Calculated properties

When TlLiCa3O4 (space group Cm) is calculated with MACE-MPA-0 (machine-learned potential), the bulk modulus is 35 GPa.